When the Σ33(554) STGB with tilt axis [1-10] in face-centred cubic Cu is calculated with DFT (r2SCAN) (remark: not checked against measurements; may depend on the cell's size), the work of separation to the crystal's plain, relaxed faces is 2.78 J/m².
When the (21-34) twin boundary in hcp Hf is calculated with DFT (r2SCAN) (remark: not checked against measurements), the work of separation to the crystal's plain, relaxed faces is 3.34 J/m² and the work of cleaving the perfect crystal on the boundary's planes is 4.32 J/m².